Computed values

We ran PBEsol ΔSCF on r2SCAN+rVV10 geometries on a C atom (in C4CrO4; bonded to O and Cr; one of 2 alike) of reacted Cr(CO)6 (split into C4CrO4 (on Ru) and 2 × CO (on Ru)) on bare (0001)-oriented ruthenium surface (at a coverage of 0.99/nm²) (remark: not checked against measurements; other products may be lower) and found that its carbon 1s binding energy plus the work function of the adsorbate-free surface, relative to the 1s binding energy of carbon bonded to oxygen and chromium in Cr(CO)₆ vapor is -3.02 eV.